| Compound | Symmetry | System | Method | Remark | Net spin moment (charge +2) [μB] |
|---|---|---|---|---|---|
| polar orthorhombic hafnium oxide | #29 | complex formed by the O vacancy and a Sr-for-Hf substitution | hybrid DFT (HSE06) | the host may rearrange around Sr_Hf–v_O(+2) | 0 |